Simulation summary

K3Y2ScO6 in C2/m was studied in r2SCAN meta-GGA, where its electron effective mass m* equals 0.76 m₀.

ScNi$_6$Zn$_6$ in Immm was studied in r2SCAN meta-GGA, where its bandwidth of hyperbolic dispersion equals 0.00 eV and its mean imaginary dielectric constant ε₂ due to interband transitions at wavelengths of 800 to 2500 nm equals 47.

Within r2SCAN meta-GGA, the 193Ir Mössbauer spectrum of RuIr2Ga4 in I4/mmm is found to have an Ir Mössbauer isomer shift with respect to iridium metal of -0.76 mm/s.

C10H12ClNO2 in P-1 was studied in r2SCAN+rVV10, where its nitrogen 2p occupation number per atom equals 3.7, its occupied N 2p band centre relative to the VBM equals -5.64 eV, its chlorine 3p occupation number per atom equals 5.1 and its occupied Cl 3p band centre relative to the VBM equals -3.79 eV.

Within r2SCAN meta-GGA, V$_4$AuGa in Cmmm is found to have a Fermi-level DOS projected onto V 3d orbitals (per eV per V atom) of 1.16, a Fermi-level DOS projected onto Au 5d orbitals (per eV per Au atom) of 0.18, a Fermi-level DOS projected onto Ga 4s orbitals (per eV per Ga atom) of 0.018 and a Fermi-level DOS projected onto Ga 4p orbitals (per eV per Ga atom) of 0.23.

Within r2SCAN meta-GGA, TiGa$_6$ in P6$_3$/mmc is found to have an optical absorption per unit volume of a small spherical particle in water between 400 and 700 nm of 9.8 μm²/μm³ and an optical absorption per unit volume of a small spherical particle in water between 700 and 1350 nm of 4.1 μm²/μm³.

GaTe (gallium telluride) in R3m was studied in r2SCAN+rVV10 shifted to the HSE06 gap, where its long-wavelength index of refraction equals 2.98, its optical permittivity ε$_{opt}$ equals 8.88, its refractive index at 589 nm equals 3.36, its Δn(λ → ∞) equals 0.117, its birefringence at 589 nm equals 0.135 and its photon energy hν at the 1 per micron onset of direct absorption equals 1.97 eV. As measured, GaTe (C2/m) has an electronic permittivity of 6.2.

Within r2SCAN+U shifted to the HSE06 gap, K2FePt2O6 in C2/m is found to have a calculated absorption threshold measured from the band-gap energy of 0.16 eV, a photon energy hν at the 10 per micron onset of direct absorption of 3.28 eV, a coefficient of direct absorption for 589 nm light of 1.5 per μm and an ideal solar conversion efficiency of a 0.5 micron thick PV cell without phonon-assisted absorption of 20.8 %.